Simulation summary

GaPt₈Sc₂Sb (R3m) was studied in GGA-PBEsol, where its cell volume per atom equals 17.4 Å³/atom.
LiGaZr2O6 (P4/mmm) was studied in SevenNet-0 (machine-learned potential) (remark: without LO-TO splitting), where its highest phonon wavenumber at q = 0 (without LO–TO splitting) equals 747 cm⁻¹.
Within PET-OMat-S (machine-learned potential), AlIn₅As₆ (Cm) (+3% uniaxial deformation along [100], cell otherwise fixed) is found to have a strain energy Es of 7.568 meV/atom and a uniaxial stress (+ tensile, − compressive) of 2.728 GPa.
Fe₇NiN₂ (P4/mmm) was studied in r²SCAN, where its electronic density of states near the Fermi level (within about 0.2 eV) equals 0.562 states/eV per atom, its spin polarization around the Fermi energy equals -65.86 % and its maximum local spin moment equals 3.081 μ_B.